Simulation summary

formula, space group, system, functional, energy difference ΔE with respect to the unstrained lattice [meV/atom], mean in-plane normal stress in the tension-positive convention [GPa]
KLaTi₂O₆, P4/mmm, (001)-plane biaxial strain: +2%, PET-OMAD-S (machine-learned potential), 10.36, 6.465
TiWAs₂, Imm2, (010)-plane biaxial strain: +0.5%, PET-OMat-S (machine-learned potential), 0.526, 1.044
Ta3VW2N6, Pmm2, "+3% biaxial strain in the (001) plane, other dimensions held", PET-OMAD-S (machine-learned potential), 44.75, 22.37
MgAg, R3̄m, (0001)-plane biaxial strain: -4.5%, SevenNet-l3i5 (machine-learned potential), 22.01, -4.530